Simulation summary

UTl2F8 (I4/mmm) | HSE06 hybrid DFT | calculated bandgap 2.76 eV